Computed values

At the r²SCAN level, hexagonal BaO9Ra2Ru2Sr (P63/mmc) shows a mean atomic volume of 15.9 Å^3/atom.